compound & space group & case & functional & result & measured \\
\hline
Ga$_3$V$_3$N$_8$ & P-6, no. 174 & -0.8% uniaxial deformation along [11-20] & PBEsol & energy relative to the unstrained structure 0.240 meV/atom; uniaxial stress σ (positive in tension) -0.810 GPa & - \\
Al5P2As3 & R3m & -0.5% biaxial strain in the (0001) plane & PBE+D3(BJ) & volume per atom 21.7 Å3/atom & - \\
chalcopyrite zinc tin antimonide & - & at p = 1 GPa & r²SCAN & lowest Γ-point phonon frequency excluding acoustic modes (imaginary reported as negative) 46.96 cm⁻¹ & - \\
wurtzite aluminum antimonide & - & - & PBE & calculated band gap 0.96 eV & AlSb (phase not stated): band gap = 1.6 eV (indirect, approximate absorption edge, optical absorption) \\